Simulation summary

Compound	Symmetry	System	Method	Remark	Result
2H-WS2	P63/mmc	Pd on W's site	DD-RSH-CAM	-	distance from the Pd atom to its nearest neighbour, S (charge 0) 2.31 Å; displacement of the Pd atom from the lattice site (charge 0) 0.53 Å; distance from the Pd atom to its nearest neighbour, S (charge -1) 2.30 Å; displacement of the Pd atom from the lattice site (charge -1) 0.56 Å; distance from the Pd atom to its nearest neighbour, S (charge -2) 2.30 Å; displacement of the Pd atom from the lattice site (charge -2) 0.59 Å
free-standing 2H-MoS2 monolayer with Pd at the Mo site	-	-	hybrid DFT (HSE06)	such sites, shapes and spins missed their lab check	distance from the Pd atom to its nearest neighbour, S (charge 0) 2.31 Å; Bader charge of the Pd atom (charge 0) 0.33 e; net spin moment (charge -1) 1 μB; distance from the Pd atom to its nearest neighbour, S (charge -1) 2.31 Å; Bader charge of the Pd atom (charge -1) 0.34 e; distance from the Pd atom to its nearest neighbour, S (charge -2) 2.30 Å